cobalt gallium germanide (Co4Ga3Ge) (space group R3, No. 146)
functional: optPBE-vdW
magnetic moment: 0.22 μB per atom

tin copper oxide (SnCu3O4) (space group Pmm2, No. 25)
functional: PBEsol
magnetic moment: 0.04 μB per atom